Computed values

1. Co2AlB2 (Cmmm), (010) surface, ending in half a plane of Al over Co: r2SCAN isotropic surface stress f (tensile positive) 1.6 N/m
2. Ti<sub>2</sub>Si (I4/mcm), (100) face, outermost layer half a plane of Si, subsurface Ti: r2SCAN isotropic surface stress f (tensile positive) 2.1 N/m
3. IrYO<sub>4</sub> (P2<sub>1</sub>/c), (100) face, outermost layer O, subsurface Y, O and IrO: r2SCAN isotropic surface stress f (tensile positive) -0.3 N/m
4. La3Al4Ge6 (P-3m1), (10-10) surface, ending in half a plane of La over Al2Ge3: r2SCAN isotropic surface stress f (tensile positive) 0.9 N/m
5. Ni<sub>4</sub>Ca<sub>3</sub>Si<sub>4</sub> (I-43m), (110) face, outermost layer half a plane of Ca, subsurface Si: r2SCAN isotropic surface stress f (tensile positive) 1.4 N/m
6. Nb<sub>6</sub>O (C2/m), (010) face, outermost layer half a plane of Nb<sub>2</sub>O, subsurface 2 Nb: r2SCAN isotropic surface stress f (tensile positive) 3.0 N/m
7. CaPdIn2 (Cmcm), (100) surface, ending in CaPdIn2 over CaPdIn2: r2SCAN isotropic surface stress f (tensile positive) 0.8 N/m
8. MgCu<sub>6</sub>O<sub>8</sub> (Fm-3m), (110) face, outermost layer half a plane of O, subsurface half a plane of Cu, half a plane of O and Cu<sub>2</sub>MgO<sub>4</sub>: r2SCAN isotropic surface stress f (tensile positive) 1.0 N/m
9. Sn<sub>2</sub>Au<sub>7</sub>Rb<sub>4</sub> (R-3m), (01-12) face, outermost layer Au, subsurface 2 Rb: r2SCAN isotropic surface stress f (tensile positive) 1.0 N/m
10. PtCo<sub>4</sub> (I4/m), (101) face, outermost layer Co, subsurface Co and Pt: r2SCAN isotropic surface stress f (tensile positive) 0.7 N/m
11. In<sub>2</sub>Te<sub>3</sub> (indium(III) telluride) (Imm2), (130) face, outermost layer In, subsurface Te: r2SCAN+rVV10 isotropic surface stress f (tensile positive) -0.2 N/m
12. Cs<sub>2</sub>CrCl<sub>4</sub> (cesium tetrachlorochromate(II)) (I4/mmm), (110) face, outermost layer half a plane of Cl, subsurface Cs<sub>2</sub>CrCl<sub>2</sub>: r2SCAN+rVV10 isotropic surface stress f (tensile positive) 0.2 N/m